Simulation summary

compound	system	theory	remark	result
clean (110) surface of tantalum	surface Ta atom (bonded to H and 10 Ta, and to N and Si of the adsorbate; 0.2 Å above the adsorbate-free surface's top heavy atom) beside reacted trisilylamine (split into H3NSi3 (on Ta) and 6 × H (on Ta)), areal coverage of 0.81 per square nanometer	r2SCAN+rVV10	other products may be lower	internuclear distance of the tantalum-hydrogen bond 2.06 Å; d_min(Ta–Ta) 2.88 Å; longest Ta–Ta bond 3.56 Å; substrate–adsorbate bond distance d(Ta–N) 2.28 Å; substrate–adsorbate bond distance d(Ta–Si) 2.72 Å
N2H4 adsorbed on Rh(100)	-	RPBE//rev-vdW-DF2	the same calculation in rev-vdW-DF2 missed its lab check on binding energies	harmonic ΔG_ads at 200 °C, 10 Pa 0.54 eV; harmonic ΔG_ads at 300 °C, 10 Pa 0.79 eV; harmonic ΔG_ads at 400 °C, 10 Pa 1.05 eV